{"compound": "GaS₂", "space_group": "P-1, no. 2", "system": "sheet, 1L nanosheet", "method": "vdW-DF-cx", "remark": "doubtful", "mean electron effective mass [electron masses]": 0.38}
{"compound": "Ta₂MoN₃", "space_group": "P-6m2, no. 187", "system": "arsenic replacing nitrogen (next to 6 Ta), 1 of 12 replaced", "method": "HSE06", "density of states within about 0.4 eV of the Fermi level [states/eV per atom]": 0.239}
{"compound": "LaIr2Zn2B", "space_group": "P4/mmm", "method": "HSE06", "density of states within about 0.4 eV of the Fermi level [states/eV per atom]": 0.231}
{"compound": "CdGePAs", "space_group": "C2, no. 5", "system": "aluminum replacing germanium, 1 of 10 replaced", "method": "r2SCAN+D3(BJ)-ATM", "remark": "doubtful", "substitution energy [eV]": -0.5}